{"formula": "Hf4O", "sg": "Pm-3m", "case": "neutral O interstitial (O_i), calculated in a cell of 40 atoms", "xc": "r2SCAN meta-GGA", "displacement d_max of the most displaced host atom [angstrom]": 0.032}
{"formula": "Ca2Mg5As3N2", "sg": "I4/mmm", "case": "neutral C interstitial, 24-atom cell", "xc": "r2SCAN meta-GGA", "displacement d_max of the most displaced host atom [angstrom]": 0.534}
{"formula": "CsRbHgF6", "sg": "P3m1", "case": "neutral H interstitial, 27-atom cell", "xc": "r2SCAN meta-GGA", "displacement d_max of the most displaced host atom [angstrom]": 0.702}
{"formula": "ScZnIn", "sg": "P63mc", "case": "neutral Zn interstitial (Zn_i), calculated in a cell of 36 atoms", "xc": "r2SCAN meta-GGA", "displacement d_max of the most displaced host atom [angstrom]": 0.455}
{"formula": "Hf12TiAl3", "sg": "P4/mmm", "case": "neutral Hf interstitial (Hf_i), calculated in a cell of 32 atoms", "xc": "r2SCAN meta-GGA", "displacement d_max of the most displaced host atom [angstrom]": 2.764}
{"formula": "Ti2Rh", "sg": "Cmcm", "case": "neutral Rh-site vacancy (V_Rh), calculated in a cell of 36 atoms", "xc": "r2SCAN meta-GGA", "displacement d_max of the most displaced host atom [angstrom]": 0.174}
{"formula": "Ti6Ga2C", "sg": "P-62m", "case": "neutral H interstitial, 27-atom cell", "xc": "r2SCAN meta-GGA", "displacement d_max of the most displaced host atom [angstrom]": 0.132}
{"formula": "FeCo4Pt5", "sg": "Pmmm", "case": "neutral H at an interstitial site (H_i), calculated in a cell of 40 atoms", "xc": "r2SCAN meta-GGA", "displacement d_max of the most displaced host atom [angstrom]": 0.073}
{"formula": "Gd2ZnO4", "sg": "C2/m", "case": "neutral O-site vacancy (V_O) (site 3 of 4), calculated in a cell of 28 atoms", "xc": "DFT (PBEsol)", "displacement d_max of the most displaced host atom [angstrom]": 0.557}
{"formula": "Au7Cu2", "sg": "P-62m", "case": "neutral B at an interstitial site (B_i), calculated in a cell of 27 atoms", "xc": "r2SCAN meta-GGA", "displacement d_max of the most displaced host atom [angstrom]": 0.172}
{"formula": "BaAu2O2", "sg": "I41/amd", "case": "neutral H interstitial, 30-atom cell", "xc": "HSE06 hybrid DFT", "displacement d_max of the most displaced host atom [angstrom]": 0.815}
{"formula": "Be2Cl3I", "sg": "Cm", "case": "neutral Be vacancy, 36-atom cell", "xc": "HSE06+D3", "displacement d_max of the most displaced host atom [angstrom]": 0.940}
{"formula": "Fe3C", "sg": "P6322", "case": "neutral B interstitial, 24-atom cell", "xc": "r2SCAN meta-GGA", "displacement d_max of the most displaced host atom [angstrom]": 0.164}
{"formula": "Ge4SSe3", "sg": "Pm", "case": "neutral Se interstitial (Se_i), calculated in a cell of 32 atoms", "xc": "r2SCAN+rVV10", "displacement d_max of the most displaced host atom [angstrom]": 0.930}
{"formula": "Ti6Ir7Al16", "sg": "Fm-3m", "case": "neutral O at an interstitial site (O_i), calculated in a cell of 29 atoms", "xc": "r2SCAN meta-GGA", "displacement d_max of the most displaced host atom [angstrom]": 0.097}
{"formula": "Rb2MgMnF6", "sg": "Fm-3m", "case": "neutral Li at an interstitial site (Li_i), calculated in a cell of 40 atoms", "xc": "r2SCAN meta-GGA", "displacement d_max of the most displaced host atom [angstrom]": 0.353}